Computed values

DFT-HSE06 predicts that orthorhombic NbAu in Pmma (on the lattice of NbPt) has a DOS near EF (about ±0.2 eV) of 0.533 states/eV per atom and a mean magnitude of the group velocity on the Fermi surface of 5.316 10⁵ m/s.

PBEsol+SOC predicts that hexagonal YMo2B6 in P6/mmm has a DOS near EF (about ±0.2 eV) of 0.470 states/eV per atom.

vdW-DF-cx predicts that Ta2V2CN3 in Pmm2 (remark: doubtful: the average over energy may be far from the value at the Fermi level itself, and can even change the other way) has a DOS near EF (about ±0.2 eV) of 0.463 states/eV per atom.

HISS gives ScPt2Zn3 in P6/mmm a DOS near EF (about ±0.2 eV) of 0.480 states/eV per atom, a G_Hill of 50.59 GPa, a Hill-averaged Young's modulus of 135.9 GPa, an elastic constant C11 of 202.1 GPa, an elastic constant C12 of 117.7 GPa and an elastic constant C13 of 92.53 GPa.

LDA (VWN) predicts that SrPdP in P63/mmc has a DOS near EF (about ±0.2 eV) of 0.613 states/eV per atom.

DFT-PBEsol gives tetragonal Ag3BiTe4 in I4/mmm a DOS near EF (about ±0.2 eV) of 0.532 states/eV per atom, a G_Hill of 20.15 GPa, a Hill-averaged Young's modulus of 54.79 GPa, an elastic constant C11 of 112.1 GPa, an elastic constant C12 of 44.07 GPa and an elastic constant C13 of 34.53 GPa.

HISS predicts that NbRh5 in Cmmm (+2.4% biaxial strain in the (001) plane) has a DOS near EF (about ±0.2 eV) of 0.450 states/eV per atom, a strain energy of 22.30 meV atom⁻¹ and an average in-plane stress (tensile positive) of 10.32 GPa.

r2SCAN+rVV10 predicts that SrNiCuGa in R3m has a DOS near EF (about ±0.2 eV) of 0.503 states/eV per atom and a mean magnitude of the group velocity on the Fermi surface of 5.789 10⁵ m/s.

BLYP gives monoclinic ordered BaHf0.5Zr0.5P2 in P2/m a DOS near EF (about ±0.2 eV) of 0.145 states/eV per atom.

DFT-HSE06 gives rhombohedral LaTaC2 in R-3m a DOS near EF (about ±0.2 eV) of 0.179 states/eV per atom and a mean magnitude of the group velocity on the Fermi surface of 5.555 10⁵ m/s.

DFT-r2SCAN predicts that Nb5Pd in Cmmm (-2% biaxial strain in the (010) plane) has a DOS near EF (about ±0.2 eV) of 0.844 states/eV per atom, a strain energy of 11.73 meV atom⁻¹ and an average in-plane stress (tensile positive) of -5.317 GPa.

optB86b-vdW gives Ti3WPd2 in Cmmm (at 4.5 GPa) a DOS near EF (about ±0.2 eV) of 0.954 states/eV per atom.